DFT results

crystal	method	remark	result
BeO (0001)A/InNbO4 (010)	r²SCAN+rVV10	-	interfacial work of separation 2.18 J/m²; smallest cross-interface atomic separation 1.57 Å; dipole potential step across the interface -0.50 eV
P6422 TaSi2(10-10) on P-3m1 Sc2C(01-11)	r²SCAN+rVV10	-	interfacial work of separation 3.24 J/m²; smallest cross-interface atomic separation 1.83 Å; contact potential difference 1.39 eV
film of La (111) on rock salt-type HfN (001)	r²SCAN+rVV10	-	interfacial work of separation 2.34 J/m²; metal–substrate work of adhesion Wa (not exceeding 2σ_metal) 1.70 J/m²; contact angle (CA) 0 °; interface spacing 2.65 Å
film of CuPd (110) on orthorhombic perovskite-type SrHfO3 (001)	r²SCAN+rVV10	this method failed a lab check: a work of adhesion's change between two substrates	interfacial work of separation 1.36 J/m²; metal–substrate work of adhesion Wa (not exceeding 2σ_metal) 1.36 J/m²; contact angle (CA) 108 °
Rb2O (111)/Ge2Sb2Te5 (0001)	r²SCAN+rVV10	-	interfacial work of separation 0.33 J/m²; smallest cross-interface atomic separation 3.52 Å; dipole potential step across the interface -2.43 eV
Fm-3m YN(100) on I4/mmm Ca2ZnN2(001)	r²SCAN+rVV10	-	interfacial work of separation 2.40 J/m²; smallest cross-interface atomic separation 2.36 Å; dipole potential step across the interface 1.90 eV
hexagonal MoS2 (0001)/tetragonal PbTiO3 (100)	r²SCAN+rVV10	-	interfacial work of separation 0.52 J/m²; smallest cross-interface atomic separation 2.83 Å; dipole potential step across the interface -0.24 eV
Sr3SiO5 (110)/Rb2Se (111)	r²SCAN+rVV10	-	interfacial work of separation 0.94 J/m²; smallest cross-interface atomic separation 2.66 Å; dipole potential step across the interface -0.40 eV